Computed values

[optB88-vdW//rev-vdW-DF2] the reaction H2O* + Cl* → HCl* + OH* on Si-terminated PtSi(011) (axes b < a < c) (remark: the same calculation in rev-vdW-DF2 missed its lab check; a lower minimum lies just before the saddle; the top lies below the separated reactants or products): barrier height from the separately adsorbed reactants = 0.27 eV
[TASK] intermetallic Ti2Rh (space group I4/mmm) (remark: not checked against measurements): product of bulk resistivity and electron mean free path for current along a, with constant mean free path = 12.8 ×10⁻¹⁶ Ω m², ρλ along the c axis at constant λ = 22.1 ×10⁻¹⁶ Ω m², ρλ averaged over directions at constant λ = 14.9 ×10⁻¹⁶ Ω m²
[optB88-vdW//r2SCAN+rVV10] pristine Ru(0001), reaction Hf(OtBu)4 → Hf(OtBu)3* + OtBu* (Hf(OtBu)4 = tetrakis(tert-butoxo)hafnium) at a full inhibitor layer of trimethoxy(propyl)silane (bound by Si(nPr)(OMe)3 → SiC6H15O3* + ½ H2; 1.9 per nm²), supercell area of 1.57 nm² (remark: not checked against measurements; from a constrained structure, not a true saddle; the inhibitors move aside, over an unknown barrier): transition-state level, with the zero of energy at the separated reactants = 2.89 eV, activation barrier from the adsorbed state = 4.22 eV, ΔE‡ shift of the TS level by the inhibitor (inhibited − uninhibited, best site on each) = 4.81 eV
[HSE06] anatase TiO2 (space group I41/amd), interstitial Mn, in the lowest form on its migration path (remark: the supercell may bias an open shell's anisotropy; not checked against measurements): lowest of the three principal elastic dipole components, charge +3, Fermi level pinned to the VBM (positive = lattice dilation) = 9.8 eV, second-largest principal value of the elastic dipole tensor P_ij at q = +3 with the Fermi level at the valence band edge (positive sign for expansion) = 18.4 eV, largest principal value of the elastic dipole tensor in charge state +3 with the Fermi level at the VBM (positive for lattice expansion) = 18.8 eV
[r2SCAN-D4//ωB97X-D3(BJ)] dissociative electron ionisation of an isolated Mo(CO)(PF3) molecule into Mo(PF3)⁺, neutral CO and 2 outgoing electrons (remark: not checked against measurements; a ground state's spin is unsure): thermochemical threshold at 0 K = 8.42 eV
[r2SCAN+rVV10] bare W(110), surface W atom (bonded to H and 10 W, and to Si of the adsorbate; 0.1 Å above the adsorbate-free surface's top heavy atom; one of 2 alike) beside the adsorbed product of the step SiH2Cl2 → SiH2Cl* + Cl*, coverage 0.88 per nm² (remark: the product may have lower forms): length of the W–H bond = 1.81 Å, smallest bond length d(W–W) = 2.71 Å, longest W–W bond length = 3.24 Å, tungsten–silicon bond distance to the adsorbate = 2.47 Å
[RPBE//r2SCAN+rVV10] Si(110), with one H on each top Si atom, reaction Si-H* + SiMe3(NMe2) → Si-SiMe3* + HNMe2 (ligand exchange on a hydrogen-ended surface), surface supercell of 1.25 nm² (remark: not checked against measurements): activation energy from the adsorbed state = 2.04 eV, ΔE‡ measured from the infinitely separated reactants = 2.28 eV, barrier for the back reaction of the adsorbed products = 1.39 eV, overall activation energy, largest rise from any state to a later one, with desorption included = 2.28 eV
[r2SCAN] Zr3Al3C5 (space group P63/mmc), r2SCAN structure: ⟨v_F⟩ = 8.12 ×10⁵ m/s
[r2SCAN] InGaZnO4 in a low-density amorphous state at 5.53 g/cm³, Ga atom (bonded to 4 O at 1.83 to 1.85 Å), defect-free quenched configuration #3 (remark: such values missed their lab check; a learned potential made the glass): NQCC C_Q for Ga-71 = -7.4 MHz, asymmetry parameter η of the electric field gradient tensor = 0.57
[scalar-relativistic MP2] an isolated pair of neutral N and Ga atoms, lowest electronic state found, classical scattering by the repulsive part of the potential, by centre-of-mass energy (remark: not checked against measurements): cross section for momentum transfer at an energy of 100 eV = 2.19 Å², cross section for momentum transfer at an energy of 300 eV = 1.23 Å², cross section for momentum transfer at an energy of 1000 eV = 0.590 Å², cross section for momentum transfer at an energy of 3000 eV = 0.258 Å²
[RPBE] Σ7 (21-30) twin boundary in WC-type MoP (remark: not checked against measurements): σ_GB (grain boundary energy) = 1.028 J/m2
[r2SCAN-D4//ωB97X-D3(BJ)] gas-phase dissociative ionization e⁻ + MoO2Cl2(NHMe2) → MoO2Cl(NHMe2) + Cl⁺ + 2 e⁻ (remark: not checked against measurements): thermochemical threshold at 0 K = 16.63 eV
[r2SCAN with semicore states] non-crystalline In2O3, In atom (bonded to 5 O at 2.07 to 2.32 Å) (the lower in coupling of 2 such), defect-free quenched configuration #2 (remark: such values missed their lab check, which had only other elements; a learned potential made the glass): ¹¹⁵In NQCC (C_Q) = -234 MHz
[PBE0-D3(BJ)//ωB97X-D3(BJ)] gaseous GeFBr3, name: tribromofluorogermane (remark: not checked against measurements): adiabatic ionization energy = 10.48 eV, electron affinity at the fixed neutral geometry = 1.12 eV, EA_ad = 2.27 eV, vertical detachment energy of the anion = 3.45 eV
[ωB97M-V/SMD//B3LYP-D4] HF-assisted hydrolysis of the Ge–F bond of [GeF4-F]⁻ in aqueous solution, 3 additional explicit H₂O, etchant at 1 mol L⁻¹, associative reaction path (remark: this method missed its lab check): ΔG‡(25 °C, largest rise from reactants or any earlier minimum) = 64.4 kJ mol⁻¹, common logarithm of the transition-state theory (TST) rate per bond per second in 1 molar etchant at 25 °C = 1.5, log10 of the dilute-limit bimolecular TST rate constant per bond in M⁻¹ s⁻¹ at 25 °C = 4.9
[RPBE + defect scattering theory] molybdenum disilicide (MoSi2) (space group I4/mmm), manganese substituting for molybdenum (Mn_Mo) (remark: not checked against measurements; only the initial slope, as a whole at.% may add far less; it's magnetic in only some functionals): isotropic average of the dilute-limit defect resistivity per at.% = 33.5 μΩ cm per at.%